First-principles data

reaction Ir(EtCp)(chd)* → Ir(cyclo[CH2CHCHCHCHCH])(EtCp)* + H* on Ir(211) precovered with 7.7 O per nm², 1.82 nm² cell, chd: 1,3-cyclohexadiene by rev-vdW-DF2 (remark: a lower path may have been missed) => carbon-hydrogen distance in the activated complex (bond being broken) 1.59 Å, ν‡ (magnitude of the imaginary frequency, fixed slab) 698 1/cm, Bader charge on the adsorbate in the transition state (net) 0.39 e, ΔE_ZPE‡ for the forward reaction -0.08 eV